Calculations on one impact of a neutral 50 eV Ar atom on rearranged amorphous Si3N4 with NH2 and NH groups (incident at 55° from the normal, on a line that passes 1.34 Å from H 2.4 Å below the top and 1.36 Å from N 3.0 Å below the top, slab at 0 K) with PBEsol molecular dynamics (remark: not checked against measurements; one trajectory, not a mean; a learned potential made the glass) yield a greatest depth of the Ar (below the host's highest atom, negative above it) of 2.01 Å and a greatest recoil energy of any of the slab's atoms of 7.18 eV.
With r2SCAN molecular dynamics, we obtain for one impact of a neutral 25 eV Ar atom on initially bare TiN(100), after 2.8 exchanges per nm² of N for 3 Cl (incident along the normal, aimed at a point 0.1 Å from the highest Ti atom, on a line that passes 0.10 Å from Ti at the top and 0.09 Å from N 1.9 Å below the top, slab at 0 K) (remark: one trajectory, not a mean) a greatest depth of the Ar (below the host's highest atom, negative above it) of -1.32 Å, a closest approach of the projectile to any Cl atom of 2.43 Å, a closest approach of the projectile to any Ti atom of 1.52 Å, a greatest recoil energy of any of the slab's Ti atoms of 13.36 eV, a greatest recoil energy of any of the slab's N atoms of 3.05 eV and a greatest recoil energy of any of the slab's Cl atoms of 1.62 eV.